Computed values

IrTi3Si4 [Pm], +1.6% biaxial strain in the (001) plane by r²SCAN => density of states within about 0.2 eV of the Fermi energy 0.473 states/eV per atom, energy difference ΔE with respect to the unstrained lattice 5.684 meV/atom, avg. in-plane stress (+ = tension) 4.106 GPa